Computed values

With PBEsol on HSE06 geometries, we obtain for Al-site Na (Na_{Al}) in wurtzite AlN (charge -1, spin 1/2, about Cs symmetry, nucleus: N with 3 Al at 1.88 to 1.91 Å and 1 Na at 2.22 Å, with the most spin) an isotropic ¹⁴N hyperfine coupling a of 12.3 MHz, an axial ¹⁴N hyperfine coupling b (A∥ = a + 2b) of 25.6 MHz, a quadrupole coupling eQVzz/h of ¹⁴N of 3.49 MHz and a net spin on the atom (in its Voronoi cell) of 0.550 electrons.